Formula; System; Method; Remark; Result
*CH3CH2CH2C → *CH2CH2CH2C + *H over Ru(0001); -; harmonic transition-state theory on r2SCAN+rVV10//rev-vdW-DF2; the same calculation in rev-vdW-DF2 missed its lab check on barriers; "log10 of the forward rate constant in s⁻¹ (200 °C) 6.6; log10 of the forward rate constant in s⁻¹ (300 °C) 7.5; log10 of the forward rate constant in s⁻¹ (400 °C) 8.2; log10 of the backward rate constant in s⁻¹ (300 °C, per site at unit coverages) 3.8"
cleavage of hydrogen from surface-bound AlH(CH3)2Cl, with Al(CH3)2Cl and H both staying adsorbed, on Al3Ta(110) terminated by aluminum; -; harmonic transition-state theory on optB88-vdW//rev-vdW-DF2; the same calculation in rev-vdW-DF2 missed its lab check on barriers; "log10 of the forward rate constant in s⁻¹ (200 °C) 2.5; log10 of the forward rate constant in s⁻¹ (300 °C) 4.2; log10 of the forward rate constant in s⁻¹ (400 °C) 5.3; log10 of the backward rate constant in s⁻¹ (300 °C, per site at unit coverages) 6.6"
elementary step Rh(cyclo[CH2CHCHCHCHCH])(ads) → Rh(ads) + cyclo[CH2CHCHCHCHCH](ads) on the Rh(211) surface; -; harmonic transition-state theory on rev-vdW-DF2; this method missed its lab check on barriers; "log10 of the forward rate constant in s⁻¹ (200 °C) 6.4; log10 of the forward rate constant in s⁻¹ (300 °C) 7.5; log10 of the forward rate constant in s⁻¹ (400 °C) 8.3; log10 of the backward rate constant in s⁻¹ (300 °C, per site at unit coverages) 8.1"
loss of one F atom from adsorbed SiH2F to the surface, forming SiH2* and F*, on Si-terminated WSi2(112) in the tetragonal phase; -; harmonic transition-state theory on RPBE//rev-vdW-DF2; -; "log10 of the forward rate constant in s⁻¹ (200 °C) 2.3; log10 of the forward rate constant in s⁻¹ (300 °C) 4.0; log10 of the forward rate constant in s⁻¹ (400 °C) 5.2; log10 of the backward rate constant in s⁻¹ (300 °C, per site at unit coverages) 1.3"
*MoO(OH)Br2 → *MoO2Br2 + *H over Mo(110); -; harmonic transition-state theory on RPBE//rev-vdW-DF2; -; "log10 of the forward rate constant in s⁻¹ (200 °C) 9.5; log10 of the forward rate constant in s⁻¹ (300 °C) 10.1; log10 of the forward rate constant in s⁻¹ (400 °C) 10.6; log10 of the backward rate constant in s⁻¹ (300 °C, per site at unit coverages) 0.2"
surface reaction C2H5_ads → CH3_ads + CH2_ads at the Ni/Si-terminated (111) surface of NiSi; -; harmonic transition-state theory on RPBE//rev-vdW-DF2; -; "log10 of the forward rate constant in s⁻¹ (200 °C) -11.5; log10 of the forward rate constant in s⁻¹ (300 °C) -7.3; log10 of the forward rate constant in s⁻¹ (400 °C) -4.3; log10 of the backward rate constant in s⁻¹ (300 °C, per site at unit coverages) -9.7"
reaction Si2* → 2 Si* on Si-terminated TaSi2(10-12); -; harmonic transition-state theory on rev-vdW-DF2; "this method missed its lab check on barriers; the surface itself rearranges; the saddle has no imaginary mode on a rigid slab"; "log10 of the forward rate constant in s⁻¹ (200 °C) 5.2; log10 of the forward rate constant in s⁻¹ (300 °C) 6.6; log10 of the forward rate constant in s⁻¹ (400 °C) 7.5"
surface reaction AlH(CH2CHCH2)_ads → Al(CH2CHCH2)_ads + H_ads on NiAl(110), Al/Ni termination; -; harmonic transition-state theory on r2SCAN+rVV10//rev-vdW-DF2; the same calculation in rev-vdW-DF2 missed its lab check on barriers; "log10 of the forward rate constant in s⁻¹ (200 °C) 12.4; log10 of the forward rate constant in s⁻¹ (300 °C) 12.5; log10 of the forward rate constant in s⁻¹ (400 °C) 12.6; log10 of the backward rate constant in s⁻¹ (300 °C, per site at unit coverages) 10.9"
surface reaction CH3NH2_ads → CH2NH2_ads + H_ads on RhAl(110), Al/Rh termination; -; harmonic transition-state theory on rev-vdW-DF2; this method missed its lab check on barriers; "log10 of the forward rate constant in s⁻¹ (200 °C) 3.8; log10 of the forward rate constant in s⁻¹ (300 °C) 5.3; log10 of the forward rate constant in s⁻¹ (400 °C) 6.3; log10 of the backward rate constant in s⁻¹ (300 °C, per site at unit coverages) 6.1; log10 of the reaction probability per collision from the gas (300 °C) -2.5"
reaction AlCpCl2* → AlCl2* + (Cp)* on Al/Co-terminated CoAl(110); -; harmonic transition-state theory on rev-vdW-DF2; this method missed its lab check on barriers; "log10 of the forward rate constant in s⁻¹ (200 °C) 7.0; log10 of the forward rate constant in s⁻¹ (300 °C) 8.2; log10 of the forward rate constant in s⁻¹ (400 °C) 9.0; log10 of the backward rate constant in s⁻¹ (300 °C, per site at unit coverages) 10.3; log10 of the reaction probability per collision from the gas (300 °C) 0.0"
reaction Ir(CH2CHCHCH2)(Cp)* + O* → Ir(cyclo[CCHCHCHCH])(CH2CHCHCH2)* + OH* on Ir(211); -; harmonic transition-state theory on rev-vdW-DF2; "this method missed its lab check on barriers; the barrier may be far too high, as the path may not begin at the reactant's lowest pose"; "log10 of the forward rate constant in s⁻¹ (200 °C, per site at unit coverages) -0.5; log10 of the forward rate constant in s⁻¹ (300 °C, per site at unit coverages) 1.9; log10 of the forward rate constant in s⁻¹ (400 °C, per site at unit coverages) 3.6; log10 of the backward rate constant in s⁻¹ (300 °C, per site at unit coverages) -12.3"
cleavage of bromine from surface-bound Al(CH3)BrCl, with Al(CH3)Cl and Br both staying adsorbed, on Al3Ti(110) terminated by aluminum; -; harmonic transition-state theory on rev-vdW-DF2; this method missed its lab check on barriers; "log10 of the forward rate constant in s⁻¹ (200 °C) 11.2; log10 of the forward rate constant in s⁻¹ (300 °C) 11.4; log10 of the forward rate constant in s⁻¹ (400 °C) 11.6; log10 of the backward rate constant in s⁻¹ (300 °C, per site at unit coverages) 12.3; log10 of the reaction probability per collision from the gas (300 °C) 0.0"
reaction Al(CH3CH(CH2)CH3)3* → Al(CH3CH(CH2)CH3)2* + CH3CH(CH2)CH3* on Al-terminated θ-CuAl2(001) precovered with 1.1 acac per nm²; 1.83 nm² cell, acac: acetylacetonate; harmonic transition-state theory on RPBE//rev-vdW-DF2; "the surface itself rearranges; the barrier may be too high, as the path starts above the reactants' lowest state; the layer rearranges into a higher form than its reference, and a lower one may exist; may be too fast, as any rise to the separated fragments isn't counted; the reactant is unbound in this method, so this means little"; "log10 of the forward rate constant in s⁻¹ (200 °C) 8.4; log10 of the forward rate constant in s⁻¹ (300 °C) 9.1; log10 of the forward rate constant in s⁻¹ (400 °C) 9.6"
surface reaction Co(PF3)2_ads → Co(PF3)_ads + PF3_ads at the Co/Si-terminated (100) surface of CoSi; -; harmonic transition-state theory on optB88-vdW//rev-vdW-DF2; "the same calculation in rev-vdW-DF2 missed its lab check on barriers; a bond is so stretched that an adsorbate may be little more than its pieces; no saddle, as the path falls straight to the products"; "log10 of the forward rate constant in s⁻¹ (200 °C) 12.4; log10 of the forward rate constant in s⁻¹ (300 °C) 12.4; log10 of the forward rate constant in s⁻¹ (400 °C) 12.4"
TiI3(ads) → TiI2(ads) + I(ads) on Si-terminated C54-phase TiSi2(111); -; harmonic transition-state theory on r2SCAN+rVV10//rev-vdW-DF2; the same calculation in rev-vdW-DF2 missed its lab check on barriers; "log10 of the forward rate constant in s⁻¹ (200 °C) 7.6; log10 of the forward rate constant in s⁻¹ (300 °C) 8.4; log10 of the forward rate constant in s⁻¹ (400 °C) 9.0; log10 of the backward rate constant in s⁻¹ (300 °C, per site at unit coverages) 10.1"
decomposition of adsorbed C2H4 to adsorbed CH2CH and adsorbed H on the silicon-terminated (10-11) face of hexagonal MoSi2; -; harmonic transition-state theory on r2SCAN+rVV10//rev-vdW-DF2; the same calculation in rev-vdW-DF2 missed its lab check on barriers; "log10 of the forward rate constant in s⁻¹ (200 °C) 5.3; log10 of the forward rate constant in s⁻¹ (300 °C) 6.6; log10 of the forward rate constant in s⁻¹ (400 °C) 7.5; log10 of the backward rate constant in s⁻¹ (300 °C, per site at unit coverages) 7.0; log10 of the reaction probability per collision from the gas (300 °C) 0.0"
reaction of adsorbed Al(N(CH3)2)2 with adsorbed TiF4 to form adsorbed Al(N(CH3)2)2F and TiF3 on the Al-terminated (110) surface of γ-TiAl; -; harmonic transition-state theory on r2SCAN+rVV10//rev-vdW-DF2; "the same calculation in rev-vdW-DF2 missed its lab check on barriers; the slab's lower magnetic state isn't used"; "log10 of the forward rate constant in s⁻¹ (200 °C, per site at unit coverages) 7.7; log10 of the forward rate constant in s⁻¹ (300 °C, per site at unit coverages) 8.6; log10 of the forward rate constant in s⁻¹ (400 °C, per site at unit coverages) 9.2"
the reaction HF* → F* + H* on W(110); -; harmonic transition-state theory on optB88-vdW//rev-vdW-DF2; the same calculation in rev-vdW-DF2 missed its lab check on barriers; "log10 of the forward rate constant in s⁻¹ (200 °C) 12.1; log10 of the forward rate constant in s⁻¹ (300 °C) 12.1; log10 of the forward rate constant in s⁻¹ (400 °C) 12.1; log10 of the backward rate constant in s⁻¹ (300 °C, per site at unit coverages) -1.5; log10 of the reaction probability per collision from the gas (300 °C) -0.1"
CH3N(CH)CH2(a) → CH3NCH2(a) + CH(a) at the Al-terminated RuAl(100) surface; -; harmonic transition-state theory on optB88-vdW//rev-vdW-DF2; the same calculation in rev-vdW-DF2 missed its lab check on barriers; "log10 of the forward rate constant in s⁻¹ (200 °C) 4.5; log10 of the forward rate constant in s⁻¹ (300 °C) 6.2; log10 of the forward rate constant in s⁻¹ (400 °C) 7.3; log10 of the backward rate constant in s⁻¹ (300 °C, per site at unit coverages) 6.8"
reaction step Ta(NH)I(ad) → Ta(HI)N(ad) over ε-TaN(10-11) with nitrogen termination; -; harmonic transition-state theory on r2SCAN+rVV10//rev-vdW-DF2; "the same calculation in rev-vdW-DF2 missed its lab check on barriers; only an estimate, as no saddle converged"; "log10 of the forward rate constant in s⁻¹ (200 °C) -14.0; log10 of the forward rate constant in s⁻¹ (300 °C) -9.2; log10 of the forward rate constant in s⁻¹ (400 °C) -5.8; log10 of the backward rate constant in s⁻¹ (300 °C) 9.4"
reaction Sc(Me-amd)* → Sc(CH3NC(CH3)NCH2)* + H* on Al/Sc-terminated Al3Sc(111); Me-amd: N,N'-dimethylacetamidinate; harmonic transition-state theory on optB88-vdW//rev-vdW-DF2; the same calculation in rev-vdW-DF2 missed its lab check on barriers; "log10 of the forward rate constant in s⁻¹ (200 °C) 3.1; log10 of the forward rate constant in s⁻¹ (300 °C) 4.7; log10 of the forward rate constant in s⁻¹ (400 °C) 5.8; log10 of the backward rate constant in s⁻¹ (300 °C, per site at unit coverages) 5.4"
dissociation step *CNC(CH2)NC → *CH2CNC + *CN on the (111) facet of Ni; -; harmonic transition-state theory on RPBE//rev-vdW-DF2; -; "log10 of the forward rate constant in s⁻¹ (200 °C) -6.9; log10 of the forward rate constant in s⁻¹ (300 °C) -3.4; log10 of the forward rate constant in s⁻¹ (400 °C) -0.9; log10 of the backward rate constant in s⁻¹ (300 °C, per site at unit coverages) 7.4"
reaction Mo((CH3)3CN)(N(CH3)2)* → Mo(N(CH3)2)* + (CH3)3CN* on Mo/N-terminated β-Mo2N(001); -; harmonic transition-state theory on rev-vdW-DF2; "this method missed its lab check on barriers; the program warned about an electronic state; a much lower path may exist; an earlier saddle may be higher"; "log10 of the forward rate constant in s⁻¹ (200 °C) -3.7; log10 of the forward rate constant in s⁻¹ (300 °C) -0.8; log10 of the forward rate constant in s⁻¹ (400 °C) 1.2"
dissociation of adsorbed CN into C and N adatoms on the Si-terminated Mo5Si3(110) surface; -; harmonic transition-state theory on optB88-vdW//rev-vdW-DF2; the same calculation in rev-vdW-DF2 missed its lab check on barriers; "log10 of the forward rate constant in s⁻¹ (200 °C) -9.4; log10 of the forward rate constant in s⁻¹ (300 °C) -5.6; log10 of the forward rate constant in s⁻¹ (400 °C) -2.9; log10 of the backward rate constant in s⁻¹ (300 °C, per site at unit coverages) -3.8"